{"formula": "ZnAuAg2Ba", "sg": "I4mm", "xc": "r²SCAN", "mass density [g/cm³]": 8.681, "mean nearest-neighbour distance [Å]": 2.769, "unit-cell parameter a [Å]": 4.577, "c-axis length [Å]": 11.24, "mean bond length between the Ag site and its 8 nearest neighbours [Å]": 2.996}